Computed values

InAlO3 (R-3) / DFT (r2SCAN) / hole mass (harmonic mean over directions) 2.199 m_e / shear modulus (Hill average) 98.62 GPa / Young's modulus (Hill average) 255.9 GPa / elastic constant C11 376.3 GPa / elastic constant C12 159.7 GPa
InGa2P2Sb (Cm) / LAK (remark: doubtful: it includes the strain energy of another functional's geometry) / formation energy -0.40 eV per atom
SrCaBi4O8 (Cm), biaxial ε∥ = +2.4%, (100) plane / PET-OMAD-S+D3(BJ) (machine-learned potential) (remark: without LO-TO splitting) / highest zone-center phonon frequency 656 cm⁻¹
ZrNb2N3 (P4/nmm) / DFT (r2SCAN) / density of states within about 0.4 eV of the Fermi level 0.397 states/eV per atom
Ti3WAu2 (P4/mmm) / vdW-DF-cx (remark: doubtful) / largest spin moment on one atom 0.794 μB
Na2Mg2SbAs (P4/nmm), (2,2) superlattice / DFT (PBEsol) / volume 24.9 Å³ per atom
BeZnTe2 (P3m1), -2.25% biaxial strain in the (0001) plane, other dimensions held / DFT (PBEsol) / energy relative to the unstrained cell 11.17 meV/atom / mean in-plane stress, positive in tension -3.260 GPa
VZnGa2 (P4/mmm) / hybrid DFT (HSE06) / formation energy -0.18 eV per atom
Ge2Si (I-4m2) / PET-OMAD-S (machine-learned potential) / mean lattice thermal conductivity at 300 K 43.03 W/(m K) / lattice thermal conductivity across the c axis at 300 K 47.80 W/(m K) / lattice thermal conductivity along the c axis at 300 K 33.50 W/(m K) / mean lattice thermal conductivity at 300 K with a single isotope of each element 48.30 W/(m K)
YTa2Si2C (P4/mmm), same cell size and shape as YMo2Si2C / HISS / density of states within about 0.2 eV of the Fermi level 0.323 states/eV per atom
Sn2PtS3Se3 (P3m1), at a pressure of 2 GPa / r²SCAN+D3(BJ) / lowest optical phonon at the zone centre (negative if imaginary) 27.99 cm⁻¹
CsAgC2 (P4_2/mmc) / DFT (r2SCAN) / formation energy 0.26 eV per atom
Al7P3AsSb3 (R3m) / PET-MAD-S 1.6+D3(BJ) (machine-learned potential) / formation energy -0.41 eV per atom
TiNiAgAl (F-43m), at a pressure of 8 GPa / hybrid DFT (HSE06) / volume 13.8 Å³ per atom
Al4Nb7Mo (I4/mmm) / hybrid DFT (HSE06) / density of states within about 0.4 eV of the Fermi level 0.566 states/eV per atom
Cs2Ge2O3 (R-3m), on the lattice of Cs2Sn2O3 / DFT (r2SCAN) (remark: without LO-TO splitting) / highest zone-center phonon frequency 515 cm⁻¹